r2SCAN predicts that Ag1 Cu2 Mn1 (R-3m, no. 166) has a volume of 13.9 Å³/atom. HSE06 gives Co3 Fe3 Mn1 Pt1 (P4mm, no. 99) (-2% biaxial strain in the (001) plane) (remark: not the ground state) a density of states within about 0.2 eV of the Fermi level of 0.307 states/eV per atom, a spin polarisation near the Fermi level of -27.99 % and a largest spin moment on one atom of 4.087 μB. r²SCANh gives O6 Pt1 Sb2 Sr1 (R3, no. 146) a computed band gap of 2.31 eV. r2SCAN gives Al1 In1 N2 (P-4m2, no. 115) (at 2 GPa) an electron effective mass of 0.19 m_e.